Task: estimate the scalar-relativistic r2SCAN result for an isolated pair of neutral As and W atoms (lowest electronic state found, spin-unrestricted) (remark: spin-contaminated, so the true ground state's may differ).
Answer: net number of unpaired spins (1.2 Å apart) 1 and net number of unpaired spins (2.2 Å apart) 3

Task: estimate the scalar-relativistic r2SCAN result for an isolated neutral Zr–I atom pair (lowest electronic state found, spin-unrestricted).
Answer: net number of unpaired spins (0.8 Å apart) 1, net number of unpaired spins (0.9 Å apart) 1, net number of unpaired spins (1 Å apart) 1, net number of unpaired spins (1.1 Å apart) 1, net number of unpaired spins (1.2 Å apart) 1 and net number of unpaired spins (1.3 Å apart) 1

Q: What does scalar-relativistic PBE0 give for an isolated neutral Zn–Ba atom pair (lowest electronic state found, spin-unrestricted) (remark: unlike r2SCAN's)?
A: The net number of unpaired spins (0.3 Å apart) is 2, the net number of unpaired spins (0.35 Å apart) is 2, the net number of unpaired spins (0.4 Å apart) is 2 and the net number of unpaired spins (3.25 Å apart) is 0.00.

Task: estimate the scalar-relativistic Hartree-Fock result for an isolated pair of neutral Zn and Nb atoms (lowest electronic state found, spin-unrestricted) (remark: unlike r2SCAN's).
Answer: net number of unpaired spins (1.2 Å apart) 5 and net number of unpaired spins (1.3 Å apart) 5

Q: What does scalar-relativistic r2SCAN give for an isolated neutral Sc–Rh atom pair (lowest electronic state found, spin-unrestricted)?
A: The net number of unpaired spins (0.25 Å apart) is 0.00, the net number of unpaired spins (0.3 Å apart) is 0.00, the net number of unpaired spins (0.35 Å apart) is 0.00, the net number of unpaired spins (0.4 Å apart) is 2, the net number of unpaired spins (0.6 Å apart) is 2 and the net number of unpaired spins (0.7 Å apart) is 0.00.

Task: estimate the scalar-relativistic r2SCAN result for an isolated neutral Zr–Hg atom pair (lowest electronic state found, spin-unrestricted).
Answer: net number of unpaired spins (0.35 Å apart) 0.00, net number of unpaired spins (0.4 Å apart) 4, net number of unpaired spins (0.5 Å apart) 4, net number of unpaired spins (0.6 Å apart) 4, net number of unpaired spins (0.7 Å apart) 4 and net number of unpaired spins (0.8 Å apart) 2

Q: What does scalar-relativistic LDA give for an isolated neutral P–Nb atom pair (lowest electronic state found, spin-unrestricted) (remark: unlike r2SCAN's)?
A: The net number of unpaired spins (0.25 Å apart) is 0.00, the net number of unpaired spins (0.3 Å apart) is 0.00, the net number of unpaired spins (0.35 Å apart) is 0.00, the net number of unpaired spins (0.4 Å apart) is 0.00, the net number of unpaired spins (1 Å apart) is 0.00 and the net number of unpaired spins (1.2 Å apart) is 2.

Q: What does scalar-relativistic ωB97M-V give for an isolated pair of neutral Ba and Lu atoms (lowest electronic state found, spin-unrestricted) (remark: unlike r2SCAN's)?
A: The net number of unpaired spins (0.5 Å apart) is 3, the net number of unpaired spins (1.4 Å apart) is 3, the net number of unpaired spins (1.5 Å apart) is 3 and the net number of unpaired spins (2 Å apart) is 1.

Q: What does scalar-relativistic Hartree-Fock give for an isolated neutral Al–Nb atom pair (lowest electronic state found, spin-unrestricted) (remark: unlike r2SCAN's)?
A: The net number of unpaired spins (0.2 Å apart) is 2, the net number of unpaired spins (1 Å apart) is 4 and the net number of unpaired spins (1.8 Å apart) is 6.

Task: estimate the scalar-relativistic LDA result for an isolated neutral Te–Ta atom pair (lowest electronic state found, spin-unrestricted) (remark: unlike r2SCAN's).
Answer: net number of unpaired spins (0.4 Å apart) 3 and net number of unpaired spins (1.4 Å apart) 1

Q: What does scalar-relativistic MP2 give for an isolated neutral Ni–As atom pair (lowest electronic state found, spin-unrestricted) (remark: unlike r2SCAN's)?
A: The net number of unpaired spins (1.3 Å apart) is 1.

Q: What does scalar-relativistic LDA give for an isolated pair of neutral Li and Ti atoms (lowest electronic state found, spin-unrestricted) (remark: unlike r2SCAN's)?
A: The net number of unpaired spins (0.125 Å apart) is 1, the net number of unpaired spins (1.1 Å apart) is 1, the net number of unpaired spins (1.2 Å apart) is 1 and the net number of unpaired spins (1.3 Å apart) is 1.

Q: What does scalar-relativistic r2SCAN give for an isolated neutral As–Mo atom pair (lowest electronic state found, spin-unrestricted) (remark: spin-contaminated, so the true ground state's may differ)?
A: The net number of unpaired spins (2.2 Å apart) is 3.

Task: estimate the scalar-relativistic PBE0 result for an isolated neutral Cr–Br atom pair (lowest electronic state found, spin-unrestricted) (remark: unlike r2SCAN's).
Answer: net number of unpaired spins (1.2 Å apart) 3 and net number of unpaired spins (1.3 Å apart) 3

Task: estimate the scalar-relativistic Hartree-Fock result for an isolated neutral Mo–Re atom pair (lowest electronic state found, spin-unrestricted) (remark: unlike r2SCAN's).
Answer: net number of unpaired spins (0.4 Å apart) 3 and net number of unpaired spins (0.8 Å apart) 1

Task: estimate the scalar-relativistic LDA result for an isolated neutral Si–La atom pair (lowest electronic state found, spin-unrestricted) (remark: unlike r2SCAN's).
Answer: net number of unpaired spins (0.3 Å apart) 5, net number of unpaired spins (0.45 Å apart) 1, net number of unpaired spins (0.7 Å apart) 1 and net number of unpaired spins (0.8 Å apart) 1

Q: What does scalar-relativistic r2SCAN give for an isolated neutral O–Ne atom pair (lowest electronic state found, spin-unrestricted)?
A: The net number of unpaired spins (0.07 Å apart) is 0.00, the net number of unpaired spins (0.1 Å apart) is 0.00, the net number of unpaired spins (0.125 Å apart) is 0.00, the net number of unpaired spins (0.15 Å apart) is 0.00, the net number of unpaired spins (0.2 Å apart) is 2 and the net number of unpaired spins (0.25 Å apart) is 2.

Q: What does scalar-relativistic Hartree-Fock give for an isolated neutral Mn–Rb atom pair (lowest electronic state found, spin-unrestricted) (remark: unlike r2SCAN's)?
A: The net number of unpaired spins (0.5 Å apart) is 2, the net number of unpaired spins (1.3 Å apart) is 4, the net number of unpaired spins (1.4 Å apart) is 4, the net number of unpaired spins (1.5 Å apart) is 4, the net number of unpaired spins (1.6 Å apart) is 4 and the net number of unpaired spins (1.8 Å apart) is 6.

Q: What does scalar-relativistic ωB97M-V give for an isolated pair of neutral H and Pb atoms (lowest electronic state found, spin-unrestricted) (remark: unlike r2SCAN's)?
A: The net number of unpaired spins (0.8 Å apart) is 1.

Task: estimate the scalar-relativistic LDA result for an isolated neutral Al–Re atom pair (lowest electronic state found, spin-unrestricted) (remark: unlike r2SCAN's).
Answer: net number of unpaired spins (1.5 Å apart) 2

Q: What does scalar-relativistic r2SCAN give for an isolated pair of neutral He and Ar atoms (lowest electronic state found, spin-unrestricted)?
A: The net number of unpaired spins (0.4 Å apart) is 0.00, the net number of unpaired spins (0.45 Å apart) is 0.00, the net number of unpaired spins (0.5 Å apart) is 0.00, the net number of unpaired spins (0.6 Å apart) is 0.00, the net number of unpaired spins (0.7 Å apart) is 0.00 and the net number of unpaired spins (0.9 Å apart) is 0.00.

Q: What does scalar-relativistic PBE0 give for an isolated neutral Zn–In atom pair (lowest electronic state found, spin-unrestricted) (remark: unlike r2SCAN's)?
A: The net number of unpaired spins (1.5 Å apart) is 1.

Q: What does scalar-relativistic Hartree-Fock give for an isolated pair of neutral Hf and Pt atoms (lowest electronic state found, spin-unrestricted) (remark: unlike r2SCAN's)?
A: The net number of unpaired spins (0.45 Å apart) is 0.00, the net number of unpaired spins (0.8 Å apart) is 4, the net number of unpaired spins (1.2 Å apart) is 4, the net number of unpaired spins (1.5 Å apart) is 2, the net number of unpaired spins (1.6 Å apart) is 2 and the net number of unpaired spins (1.8 Å apart) is 2.

Task: estimate the scalar-relativistic LDA result for an isolated neutral Tc–Pd atom pair (lowest electronic state found, spin-unrestricted) (remark: unlike r2SCAN's).
Answer: net number of unpaired spins (1 Å apart) 1 and net number of unpaired spins (1.6 Å apart) 1

Q: What does scalar-relativistic r2SCAN give for an isolated neutral N–Si atom pair (lowest electronic state found, spin-unrestricted)?
A: The net number of unpaired spins (0.4 Å apart) is 1, the net number of unpaired spins (0.45 Å apart) is 1, the net number of unpaired spins (0.5 Å apart) is 1, the net number of unpaired spins (0.6 Å apart) is 1, the net number of unpaired spins (0.7 Å apart) is 1 and the net number of unpaired spins (0.8 Å apart) is 1.

Q: What does scalar-relativistic CCSD(T) give for an isolated pair of neutral He and V atoms (lowest electronic state found, spin-unrestricted) (remark: unlike r2SCAN's)?
A: The net number of unpaired spins (1.5 Å apart) is 3 and the net number of unpaired spins (2.4 Å apart) is 3.

Q: What does scalar-relativistic LDA give for an isolated neutral Zn–Ag atom pair (lowest electronic state found, spin-unrestricted) (remark: unlike r2SCAN's)?
A: The net number of unpaired spins (0.5 Å apart) is 1, the net number of unpaired spins (0.9 Å apart) is 1 and the net number of unpaired spins (1 Å apart) is 1.

Q: What does scalar-relativistic MP2 give for an isolated neutral Br–Mo atom pair (lowest electronic state found, spin-unrestricted) (remark: unlike r2SCAN's)?
A: The net number of unpaired spins (1 Å apart) is 1, the net number of unpaired spins (1.5 Å apart) is 1 and the net number of unpaired spins (1.6 Å apart) is 3.

Task: estimate the scalar-relativistic r2SCAN result for an isolated pair of neutral He and As atoms (lowest electronic state found, spin-unrestricted).
Answer: net number of unpaired spins (0.7 Å apart) 1, net number of unpaired spins (0.8 Å apart) 1, net number of unpaired spins (0.9 Å apart) 1, net number of unpaired spins (1 Å apart) 1, net number of unpaired spins (1.1 Å apart) 1 and net number of unpaired spins (1.2 Å apart) 1

Task: estimate the scalar-relativistic r2SCAN result for an isolated neutral He–Re atom pair (lowest electronic state found, spin-unrestricted).
Answer: net number of unpaired spins (1.4 Å apart) 3, net number of unpaired spins (1.5 Å apart) 5, net number of unpaired spins (1.6 Å apart) 5, net number of unpaired spins (1.8 Å apart) 5, net number of unpaired spins (2 Å apart) 5 and net number of unpaired spins (2.2 Å apart) 5

Task: estimate the scalar-relativistic CCSD(T) result for an isolated pair of neutral H and Ir atoms (lowest electronic state found, spin-unrestricted) (remark: unlike r2SCAN's).
Answer: net number of unpaired spins (0.6 Å apart) 2, net number of unpaired spins (0.7 Å apart) 2 and net number of unpaired spins (0.8 Å apart) 2

Q: What does scalar-relativistic ωB97M-V give for an isolated neutral S–Hf atom pair (lowest electronic state found, spin-unrestricted) (remark: unlike r2SCAN's)?
A: The net number of unpaired spins (0.9 Å apart) is 0.00, the net number of unpaired spins (1.1 Å apart) is 2, the net number of unpaired spins (1.2 Å apart) is 2 and the net number of unpaired spins (1.3 Å apart) is 0.00.